[optB88-vdW on rev-vdW-DF2 geometries] adsorbate-free Al(111) surface, ordered monolayer of the phosphonic acid C11H25O4P (R-PO(OH)2 → RPO3H* + ½ H2, R = 11-hydroxyundecyl), 4.84 × 10¹⁴ molecules/cm², 1 per cell (remark: not checked against measurements; noisy by about 0.05 eV): substrate workfunction (WF) before SAM deposition = 4.26 eV
[r2SCAN+rVV10 on rev-vdW-DF2 geometries] adsorbate-free Ir(111) surface, ordered monolayer of the carboxylic acid C9H18O2 (R-COOH → RCOO* + ½ H2, R = octyl), 5.24 × 10¹⁴ molecules/cm², 1 per cell (remark: not checked against measurements): substrate workfunction (WF) before SAM deposition = 5.64 eV